{"formula": "rhombohedral AgCoAl", "sg": "#160", "xc": "SevenNet-l3i5 (machine-learned potential)", "remark": "without LO-TO splitting", "highest-frequency Γ mode without LO–TO splitting [cm^-1]": 404}
{"formula": "MoSiC2", "sg": "P-4m2", "xc": "GGA-PBE", "remark": "without LO-TO splitting", "highest-frequency Γ mode without LO–TO splitting [cm^-1]": 685}